Simulation summary

When non-crystalline ITZO (In:Sn:Zn = 37:36:27) is calculated with r2SCAN+rVV10 (remark: a learned potential made the glass), the mass density (ρ) is 6.563 g/cm^3, the elastic modulus is 118.101 GPa, the ⟨CN_cation⟩ is 5.412, the bond length (mean) is 2.092 Å and the formation energy per atom (E_form) is -1.733 eV per atom.